First-principles data

- Y3NpSb4 (space group Pm-3m): PET-OMat-S (machine-learned potential) polycrystalline transverse sound velocity 2.138 km s⁻¹, Debye temperature from elastic wave velocities 227.5 K
- Ba4Ir2O9 (space group P-3m1), Se substituting for O (6-fold site), 1 in 18: SevenNet-l3i5 (machine-learned potential) energy of substitution 2.68 eV
- K3Ag3Os3I2Cl16 (space group No. 1), close pair: MS1 (remark: doubtful: it includes the strain energy of another functional's geometry) pair association energy (negative favors association) -0.048 eV
- HfZr2C3(001) slab (space group No. 139), 13.9 Å film: r2SCAN+D3(BJ)+SOC specific surface energy 2.01 J/m²